Calculated properties

r²SCAN gives tetragonal ThZn₃Ga (I4mm, #107) a states at the Fermi level per eV per atom of its element (Th 6d) of 0.73, a states at the Fermi level per eV per atom of its element (Th 5f) of 0.21, a states at the Fermi level per eV per atom of its element (Zn 3d) of 0.009, a states at the Fermi level per eV per atom of its element (Ga 4s) of 0.021 and a states at the Fermi level per eV per atom of its element (Ga 4p) of 0.16.
r²SCAN gives hexagonal Sc₃NiIn₅ (P6̄2m, #189) a quadrupole coupling size (Ni) of 6.21 MHz and a highest NQR line (Ni) of 3.11 MHz.
r2SCAN+rVV10 shifted to the HSE06 gap predicts that NbS4 (C2/c) has a refractive index at long wavelengths of 2.79, an electronic permittivity of 7.81, a refractive index at 589 nm of 3.03, a birefringence at long wavelengths of 0.665, a birefringence at 589 nm of 0.859 and an onset of direct absorption at 1 per μm of 1.75 eV.
r2SCAN+rVV10 gives triclinic C₁₄H₁₇BF₂N₄ (P1̄, #2) a field gradient Vzz (B) of -0.33 ×10²¹ V/m², a field gradient's asymmetry (B) of 0.78, a quadrupole coupling size (B) of 0.319 MHz and a highest NQR line (B) of 0.175 MHz.
r2SCAN+rVV10 gives triclinic LiAu(IO₃)₄ (P1̄, #2) an electron density of states mass of 5.4 m_e, an effective density of conduction states at 300 K of 3.2e+20 per cm³, a distance to the next conduction band of 1.53 eV, a hole mass of 2.2 m_e, a hole density of states mass of 2.3 m_e and an effective density of valence states at 300 K of 8.7e+19 per cm³.
r²SCAN predicts that monoclinic TiPd₈Al₂ (C2/m, #12) has a colour CIELAB (L*) of 85, a colour CIELAB (a*) of -1, a colour CIELAB (b*) of 2 and a colour CIELAB (C*) of 3.
r2SCAN+rVV10 gives monoclinic YPSe₄ (P2₁/c, #14) an electrons per atom (filled shells, Y 4d) of 1.7, an electrons per atom (filled shells, P 3p) of 2.9, an electrons per atom (filled shells, Se 4p) of 4.4 and a band centre from the valence band top (filled shells, Se 4p) of -2.22 eV.
r2SCAN+rVV10 gives orthorhombic CsCeSiSe₄ (P2₁2₁2₁, #19) an electron mass (along b) of 24 m_e.
r²SCAN gives tetragonal Na₃MoO₄Cl (P4/nmm, #129) a distance to the next valence band of 0.00 eV.
r²SCAN predicts that monoclinic Na₂TiSe₃ (P2₁/m, #11) has a volume of 22 Å³ per atom.
r²SCAN predicts that monoclinic V₅Cr₅Ge₆ (Cm, #8) has a states at the Fermi level of 0.51 per eV per atom.
r²SCAN gives orthorhombic CaCu₆Sn₆ (Immm, #71) an electrons per atom (filled shells, Cu 3d) of 9.8, a band centre from the Fermi level (filled shells, Cu 3d) of -3.56 eV, an electrons per atom (filled shells, Sn 5s) of 1.6, a band centre from the Fermi level (filled shells, Sn 5s) of -7.54 eV, an electrons per atom (filled shells, Sn 5p) of 3.0 and a band centre from the Fermi level (filled shells, Sn 5p) of -3.71 eV.
r²SCAN gives tetragonal PtCu₁₂Au₃ (P4/mmm, #123) a volume of 13 Å³ per atom.
r²SCAN predicts that orthorhombic CaCu₃Al₅ (Cmcm, #63) has an absorption of a small sphere in water (400 to 700 nm) of 12 μm²/μm³ and an absorption of a small sphere in water (700 to 1350 nm) of 4.4 μm²/μm³.
r²SCAN predicts that rhombohedral Y₃Rh₄Sn (R3̄m, #166) has a theoretical band gap of 0.0 eV.
r²SCAN gives Ti2PtCuGa2 (P-6m2) a site moments (Ti) of 0.63 μB, a site moments (Pt) of 0.04 μB and a site moments (Cu) of 0.05 μB.